MACE-MPA-0 (machine-learned potential) predicts that Sc$_{4}$La$_{3}$GaO$_{12}$ [P$\bar{1}$, #2] has a bulk modulus B$_{0}$ of 122 GPa.

PET-OMat-S (machine-learned potential) predicts that RhCu$_{2}$Al$_{4}$ [Cmmm, #65] has a bulk modulus B$_{0}$ of 125 GPa.

PBEsol predicts that Mg$_{4}$SnS$_{3}$Se$_{2}$ [Imm2, #44] has a bulk modulus B$_{0}$ of 67 GPa.

r2SCAN gives ScFe$_{2}$In [Fm$\bar{3}$m, #225] (remark: doubtful) a bulk modulus B$_{0}$ of 98 GPa.

PBEsol gives Sc$_{2}$AgP$_{2}$O [C2/m, #12] a bulk modulus B$_{0}$ of 105 GPa.

PBEsol gives Hf$_{3}$Zr$_{3}$C [P1, #1] a bulk modulus B$_{0}$ of 116 GPa.

PBEsol gives CsKPb$_{2}$O$_{3}$ [C2, #5] a bulk modulus B$_{0}$ of 20 GPa.

PBEsol predicts that Ti3Zn2Al [Cmmm] has a bulk modulus B$_{0}$ of 121 GPa.